formula & symmetry & case & functional & remark & result \\
\hline
amorphous-phase InGaZnO$_4$ & - & O atom (bonded to 1 In, 1 Ga and 1 Zn; 3.01 Å from the defect) at interstitial H (charge -1; as H on metal; nearest metals Ga at 1.6 Å, Zn at 1.7 Å, In at 2.9 Å, Zn at 3.0 Å and Zn at 3.5 Å) & LAK on r2SCAN geometries & such values missed their lab check; a learned potential made the glass; usually not the lowest form at this charge; includes a lasting rearrangement of the glass & electric quadrupole coupling constant C_Q of the O-17 nucleus 4.90 MHz \\
perovskite-phase SrTiO$_3$ with Ca occupying 4 of the Sr sites in 8 formula units & - & one quasi-random cell, (110) film clamped to the lattice of SrRuO3, space group Pm & DFT (LDA) & not checked against measurements; functionals give different space groups; for one orientation of the dopants & mean in-plane stress (positive for tension) 4.2 GPa; misfit strain u$_m$ (biaxial, u$_m$ > 0 for tension) 1.09 % \\
tetragonal barium metatitanate & - & Si at the Ba position & r2SCAN with HSE06 band edges & the perfect host is probably unstable at 0 K; the host's gap is unsure & (+/2+) CTL above the VBM 2.78 eV; (+/2+) CTL below the CBM 0.52 eV; (0/+) CTL above the VBM 3.25 eV; (0/+) CTL below the CBM 0.06 eV \\
surface reaction NH$_2$* + O* → NH* + OH* on the Si-terminated Mo$_3$Si(110) surface & - & - & optB88-vdW//rev-vdW-DF2 & the same calculation in rev-vdW-DF2 missed its lab check; a lower minimum lies just before the saddle & E$_a$ relative to separately adsorbed reactants 0.69 eV \\
isolated W atom on substrate-free 1H-WSe$_2$ single layer with a same-side Se vacancy pair on nearest-neighbour sites of the upper face & - & adatom arriving from the upper side, at its relaxed position, 79-atom periodic layer & HSE06+rVV10 on r2SCAN+rVV10 geometries & - & highest occupied molecular orbital (HOMO) energy with respect to the vacuum on the atom's side of the sheet -5.01 eV; ε$_{LUMO}$ relative to E$_{vac}$ on the atom's side -3.86 eV \\
orthorhombic PtSn$_4$ & Ccce & r2SCAN-optimized geometry with lattice parameters c < a < b & r2SCAN+SOC & - & average carrier speed at the Fermi level 6.63 ×10⁵ m/s \\
gas-phase reaction between SiBr$_4$ and SiH$_2$ yielding the insertion product SiH$_2$BrSiBr$_3$ & - & - & PW6B95-D3(BJ)//ωB97X-D3(BJ) & the same calculation in ωB97M-V missed its lab check on activation energies & enthalpic barrier at 298 K from infinitely separated reactants along the singlet reaction path -30.9 kJ mol⁻¹ \\
amorphous Si3N4 with 4.3 NH2 and 4.3 NH per nm², carrying the product of N-H* + Mo(NMe2)4 → N-Mo(NMe2)3* + HNMe2 & - & reaction Mo(NMe2)3* + H2 → MoH(NMe2)2* + HNMe2, A = 1.16 nm² per cell & r2SCAN+rVV10 & not checked against measurements; a structure isn't fully relaxed; its edge-sharing tetrahedra may be unusually reactive; one patch of a glass that a learned potential made; the reference surface relaxed to a lower form; the slab has a lower form & ΔE$_{rxn}$ (separated reactants → adsorbed products) 0.32 eV; reaction energy from the separated reactants to the separated products 0.91 eV; by-product desorption energy 0.59 eV \\
gas-phase ion-pair formation e⁻ + SiH3(SMe) → SiH3⁺ + SMe⁻ + e⁻ & - & - & CCSD(T)//ωB97X-D3(BJ) & not checked against measurements & thermodynamic threshold energy at 0 K 9.85 eV \\
elemental silicon & - & H interstitial defect next to a monovacancy, μ$_{tot}$(q = 0) = 1 μB, μ$_{tot}$(q = -1) = 2 μB & r2SCAN + one-dimensional multiphonon theory with HSE06 coupling & the spin is unsure; the carrier changes its orbital on the way; from an extrapolated curve; other routes probably dominate; such values missed their lab check badly, and real capture can be far faster & direct NMP hole capture cross section, 300 K, charge state -1 1.6e-17 cm² \\
hydroxylated β-Ga$_2$O$_3$(010) (terminal OH: 5.8 nm⁻², bridging OH: 5.8 nm⁻²) after 8.7 OH → F substitutions per nm² & - & removal of one surface atom as GaF3(g), surface area of 1.37 nm² per cell & r2SCAN+rVV10 & not checked against measurements; a rebuilt layer, which a real surface needn't reach; an upper bound & removal energy at the easiest site found, with any ligands taken from the surface 5.25 eV \\
clean (0001) surface of ruthenium & - & surface Ru atom (bonded to H and 9 Ru; level with the adsorbate-free surface's top heavy atom; one of 2 alike) beside reacted (benzene)(1,3-cyclohexadiene)ruthenium (split into C12H13Ru (on Ru) and H (on Ru)), coverage = 0.99/nm2 & r2SCAN ΔSCF on r2SCAN+rVV10 geometries & its lab check passed, but had no case like this; other products may be lower & E$_B$(Ru 3d5/2) (E$_F$ = 0, calibrated to one experimental line) 279.64 eV; ΔE$_B$(Ru 3d5/2) relative to the substrate line -0.35 eV; Ru 3d5/2 CLS in the initial-state approximation, relative to the substrate peak -0.27 eV; final-state (screening) contribution to the Ru 3d5/2 binding energy shift from the substrate line -0.08 eV \\
CH$_3$O* -> HCHO* + H* on PtSi(011) with Si termination, in the b < a < c setting & - & - & rev-vdW-DF2 & - & length of the breaking C-H bond in the transition state 2.00 Å; ν$_{imag}$ of the transition state (magnitude, slab frozen) 433 cm-1; transition-state net Bader charge of the adsorbate -0.98 e; zero-point energy correction to the forward activation energy -0.17 eV \\
one Mg atom on free-standing monolayer InSe with one Se vacancy in the upper face & - & - & r2SCAN+rVV10 & this method missed its lab check; a lower state that displaces an atom of the sheet isn't counted & depth of the deepest binding site below the free-atom energy (positive if bound) 1.41 eV; energy at the most stable site relative to bulk Mg 0.41 eV; energy of the lowest-energy site referenced to the adatom on the pristine sheet -1.18 eV \\
a-In–Ga–Zn–O with cation ratio In:Ga:Zn = 2:1:1 & - & O atom (bonded to 1 In, 1 Ga and 2 Zn; 2.91 Å from the defect) at interstitial H (charge +1; as a hydroxyl; nearest metals Zn at 2.2 Å, Ga at 2.4 Å, Zn at 2.4 Å, In at 2.6 Å and In at 2.8 Å) & DFT-r2SCAN & not checked against measurements; a learned potential made the glass; without the cell's charged background, about 0.2 eV higher per unit of positive charge; with the core hole its sign may differ & initial-state O 1s core-level binding energy shift relative to the O average in the defect-free film 0.65 eV; ΔE$_B$(O 1s, initial state) with respect to the same site in the defect-free cell 0.21 eV \\
amorphous In-Ga-O with In:Ga = 2:1 & - & 24 Ga atoms, defect-free, melt-quenched sample 1 & DFT-r2SCAN & not checked against measurements; a learned potential made the glass & mean initial-state Ga 1s BE shift of the 15 atoms with 4 O nearest neighbors (vs. the overall Ga mean) 0.06 eV; mean initial-state Ga 1s BE shift of the 9 atoms with 5 O nearest neighbors (vs. the overall Ga mean) -0.10 eV \\
wurtzite AlN & P63mc & Cd on Al's site, net spin 1 μB at charge 0 and 0 μB at charge -1 & DFT-r2SCAN & such values missed their lab check & free-to-bound emission linewidth at 0 K (electron capture in charge state 0) 0.45 eV \\
H-terminated Si(001)-(2×1) with one Sn atom in the nearest equivalent surface site not bonded to the reaction site & - & reaction H* + H* → H2(g) (recombinative desorption) at neighbouring atoms of two dimers in one row (Si-H and Si-H), A = 2.36 nm² per surface cell & r2SCAN+rVV10 & - & transition-state interatomic distance of the H–H bond made in the reaction 0.80 Å; transition-state interatomic distance of the Si–H bond broken in the reaction, smaller of two values 2.28 Å; transition-state interatomic distance of the Si–H bond broken in the reaction, larger of two values 2.29 Å; lower bound on the imaginary frequency of the transition state 322 cm-1 \\
gas-phase dissociative ionization e⁻ + TeMe(SH) → Te(SH) + CH3⁺ + 2 e⁻ & - & - & CCSD(T)//ωB97X-D3(BJ) & not checked against measurements & thermodynamic threshold energy at 0 K 11.98 eV \\
loss of one Cl atom from adsorbed SiClN(CH$_3$)$_2$ to the surface, forming SiN(CH$_3$)$_2$* and Cl*, on Si-terminated TaSi$_2$(10$\bar{1}$2) & - & - & RPBE//rev-vdW-DF2 & not checked against measurements & reaction energy with each species adsorbed separately -0.28 eV \\
monoclinic La$_3$Ge$_3$Cl$_2$ & C2/m & r2SCAN-optimized geometry with lattice parameters b < c < a & LAK + Boltzmann transport with a constant mean free path & not checked against measurements; without dispersion, so weakly bound layers or chains may lie too far apart & relative resistivity change in a transverse magnetic field (orbital effect, averaged over three axes, B times mean free path of 100 T nm) 2.6 %; relative resistivity change in a transverse magnetic field (orbital effect, averaged over three axes, B times mean free path of 1000 T nm) 56 %; orbital magnetoresistance with field parallel to current (average of three axes, B times mean free path = 100 T nm) 1.5 %; orbital magnetoresistance with field parallel to current (average of three axes, B times mean free path = 1000 T nm) 20 % \\
gas-phase dissociative electron attachment e⁻ + EtCOOH → CH3CH2CO⁻ + OH & - & parent molecule: propionic acid & ωB97M-V//ωB97X-D3(BJ) & not checked against measurements & thermodynamic threshold energy at 0 K 4.27 eV \\
amorphous Ga-Zn-O with Ga:Zn = 1:1 & - & Ga atom (neighbours O at 1.85, 1.85 and 1.85 Å; nearest metal Zn at 3.01 Å; 2.0 Å from the defect) with the most spin in its sphere at an O vacancy (charge +1; the missing O was bonded to 3 Ga; nearest metals Ga at 1.8 Å, Ga at 2.0 Å, Ga at 2.1 Å, Zn at 3.3 Å and Zn at 3.6 Å) & HSE06 on r2SCAN geometries & a learned potential made the glass; this form is never the stable one in HSE06 & integrated s spin density within the atom's PAW sphere 0.111 electrons; l = 1 projected spin population in the atom's PAW augmentation sphere 0.115 electrons; local d spin magnetization in the PAW sphere 0.008 electrons \\
otherwise H-terminated Si(001)-(2×1) & - & reaction SnH3* → SnH* + H2(g) (elimination from an adsorbed fragment; the group's H leaves with one of its own H atoms) at the two atoms of one dimer (Ge-SnH3 and Ge-H), A = 2.36 nm² per surface cell & ωB97M-V//r2SCAN+rVV10 with a CCSD(T) cluster correction & not checked against measurements; a higher saddle may lie on the way; the surface rearranged as it relaxed & activation energy barrier (E$_a$) 1.47 eV; reverse activation barrier measured from the adsorbed final state 0.94 eV \\